DFT results

| compound | symmetry | system | method | result |
|---|---|---|---|---|
| As2Te5 | C2/m, No. 12 | - | SOGGA | density of states within about 0.2 eV of the Fermi level 0.115 states/eV per atom |
| GdCoAl5 | P4/mmm, No. 123 | - | PBEsol+U+SOC | density of states within about 0.2 eV of the Fermi level 0.272 states/eV per atom; largest spin moment on one atom 6.870 μB; largest orbital moment on one atom, in size 0.003 μB |
| Zr3Fe2Rh | P4/mmm | - | TM | density of states within about 0.2 eV of the Fermi level 0.589 states/eV per atom; spin polarisation near the Fermi level 43.80 %; largest spin moment on one atom 0.928 μB |
| SrPtAg4 | P-6m2, No. 187 | - | TM | density of states within about 0.2 eV of the Fermi level 0.307 states/eV per atom |
| Co8Pt | I4/mmm, No. 139 | - | PBEsol | density of states within about 0.2 eV of the Fermi level 1.080 states/eV per atom; spin polarisation near the Fermi level -66.15 %; largest spin moment on one atom 1.659 μB |
| FeCo3B4 | Pmm2, No. 25 | - | PBEsol | density of states within about 0.2 eV of the Fermi level 0.449 states/eV per atom; spin polarisation near the Fermi level -4.06 %; largest spin moment on one atom 0.754 μB; magnetocrystalline anisotropy (positive for an easy axis) 0.002 meV/atom; magnetocrystalline anisotropy per volume (positive for an easy axis) 0.037 MJ/m³; orbital moment of the most magnetic element 0.017 μB |
| TeO2Br2 | P4/mmm, No. 123 | - | PBEsol | density of states within about 0.2 eV of the Fermi level 0.678 states/eV per atom |
| PtCuGaAl | F-43m, No. 216 | - | r2SCAN | density of states within about 0.2 eV of the Fermi level 0.210 states/eV per atom; mean Fermi velocity 12.04 10⁵ m/s |
| SrO4 | P2/m, No. 10 | at the lattice parameters of CaO4 | r2SCAN-L | density of states within about 0.2 eV of the Fermi level 0.982 states/eV per atom |
| Co4NiAl5 | P4/mmm | - | r2SCAN+rVV10 | density of states within about 0.2 eV of the Fermi level 0.517 states/eV per atom |
| TiMo3W2PtIr | Pm, No. 6 | - | HSE06 | density of states within about 0.2 eV of the Fermi level 0.698 states/eV per atom |
| HfVCSi | R3m | - | TPSS | density of states within about 0.2 eV of the Fermi level 0.605 states/eV per atom; mean Fermi velocity 3.162 10⁵ m/s; spin polarisation near the Fermi level -4.94 %; largest spin moment on one atom 0.526 μB |
| PbSnHgSe3 | Imm2, No. 44 | - | r2SCAN-L | density of states within about 0.2 eV of the Fermi level 0.193 states/eV per atom |
| CeSF | P4/nmm, No. 129 | - | mTASK | density of states within about 0.2 eV of the Fermi level 1.555 states/eV per atom; spin polarisation near the Fermi level 99.85 %; largest spin moment on one atom 0.957 μB |
| Al3PBi2 | P4/mmm, No. 123 | - | MS-PBEl | density of states within about 0.2 eV of the Fermi level 0.454 states/eV per atom |
| Rh | Fm-3m | -1.2% uniaxial strain along [111] | HSE06 | density of states within about 0.2 eV of the Fermi level 0.870 states/eV per atom; mean Fermi velocity 8.148 10⁵ m/s; energy relative to the unstrained cell 2.958 meV/atom; uniaxial stress, positive in tension -6.051 GPa |